First-principles data

Compound  System  Method  Remark  log10 of the reactive uptake coefficient at 250 °C
a-Si3N4 with an areal density of 4.3 per nm² for NH2 and 4.3 per nm² for NH  reaction N-H* + HfCl4 → N-HfCl3* + HCl at a full inhibitor layer of butylamine (bound by BuNH2 → C4H11N*; 1.7 per nm²), 1.16 nm² cell, gas at 10 Pa  transition-state theory on optB88-vdW//r2SCAN+rVV10  not checked against measurements; its edge-sharing tetrahedra may be unusually reactive; no saddle was found; one patch of a glass that a learned potential made; the products lie above the transition state; the slab has a lower form; with estimated vibrations  0.0